First-principles data

formula & case & method & shift of the vacuum level from the unmodified surface (against the potential deep in the slab) [eV] \\
\hline
hydroxylated monoclinic HfO2(-111), with 2.3 terminal OH and 2.3 bridging OH per nm², after replacing 1.5 OH per nm² by Br & 1.31 nm² cell & HSE06//r2SCAN+rVV10 & 0.20 \\
surface obtained from bare monoclinic ZrO2(-111) by removing 5.3 O per nm² and filling the vacated sites with S & lateral cell area of 1.33 nm² & rev-vdW-DF2//r2SCAN+rVV10 & 1.23 \\